Computed values

RPBE//rev-vdW-DF2 run on WAl5 (P6_322, No. 182), (10-11)-oriented surface, outer planes as cut: W/Al/Al/Al at depths of 0.0/0.3/0.6/1.0 Å (remark: not checked against measurements) finished: surface formation energy (at mid-range chemical potentials) = 2.1 J/m^2
B3LYP-D4/C-PCM run on transition state in the aqueous cleavage of the Si-H bond of SiH(SiH3)2-H (a cluster model of silicon) by acid hydrolysis with H3O⁺, 3 further explicit waters, etchant at 1 mol/L, direct path with no adduct; at this point: Si-O forms, Si-H breaks and 2 H transfers finished: length of the Si–H bond to the leaving group = 1.738 angstrom, imaginary frequency (absolute value) = 718 cm^-1, length of the forming Si–O bond = 2.020 angstrom, angle θ between the incipient bond and the bond to the leaving group (LG) = 174 °